## Mo3Ta2Mg2Si2N10 (P3m1)
DFT-r2SCAN results
atomic volume: 10.3 Å³ per atom

## Cd2Si2SbAs3 (P2221)
DFT-HSE06 results
calculated band gap Eg: 1.19 eV

## Ta4CN3 (10-11) surface (P63/mmc)
DFT-r2SCAN results
surface energy γ: 2.97 J/m2

## Rh3Re2W (Pmma)
DFT-r2SCAN results
atomic volume: 14.2 Å³ per atom

## Fe2NdSi2 (104) surface (I4/mmm)
DFT-r2SCAN results
surface energy γ: 1.59 J/m2

## TlCd8Ag2Ac (I41/amd)
DFT-r2SCAN results
ρ: 9.43 g cm⁻³
E_compound − E_competing phases: 24 meV atom⁻¹
cohesive energy: 1.85 eV atom⁻¹
density of states at the Fermi energy: 0.26 per eV per atom

## Lu5Pd2Cu (I4/mcm), (001) surface
DFT-r2SCAN results
surface energy γ: 1.14 J/m2

## ordered Hg0.2Zn0.8S (312) surface (I-4)
DFT-r2SCAN results
surface energy γ: 0.48 J/m2

## V8Hf3RaO24 (P-1)
r²SCAN+U results
remark: the magnetic order is undecided
max. atomic moment: 0.72 μB
saturation magnetization: 0.05 T
energy by which FM order is favored over the best competing order: 0.0 meV per magnetic atom

## Sc2TeSe2 (Fddd), elements: metals
r²SCAN+rVV10 results
remark: another defect is cheaper
minimum site-exchange energy of two unlike atoms: 6.40 eV

## ScSi (I41/amd), elements: metals
DFT-r2SCAN results
remark: another defect is cheaper
minimum site-exchange energy of two unlike atoms: 4.67 eV

## Mg2SrSi2 (I4/mmm)
DFT-r2SCAN results
ρ: 2.83 g cm⁻³
E_compound − E_competing phases: -5 meV atom⁻¹
cohesive energy: 3.29 eV atom⁻¹
density of states at the Fermi energy: 0.22 per eV per atom

## GaZn2Pt (P63/mmc)
r²SCAN+rVV10 results
E_f: -0.46 eV atom⁻¹

## CoNi (R-3m)
DFT-r2SCAN results
bulk modulus B: 215 GPa

## ThTe4 (I422), (101) surface
r²SCAN+rVV10 results
VBM depth below vacuum: 4.99 eV

## Mg2HfTi2CN4 (C2/m)
DFT-r2SCAN results
E_f: -1.38 eV atom⁻¹